Computed values

Within LDA, ilmenite-type CoMnO<sub>3</sub> is found to have a volume per atom of 8.8 Å³ per atom. MgMn<sub>2</sub>O<sub>4</sub> (Fddd) was studied in SCAN, where its magnetic moment per atom equals 0.00 Bohr magnetons per atom. When MgMn2O4 (phase not stated) is measured, the saturation moment per atom is 0.029 μB (4.2 K, approximate). PbCdS2 (R3m) was studied in SCAN, where its electron effective mass equals 0.72 mₑ. Pb3ZrHf2O9 (Pm) was studied in MACE-MPA-0 (machine-learned potential), where its volume per atom equals 14.8 Å³ per atom.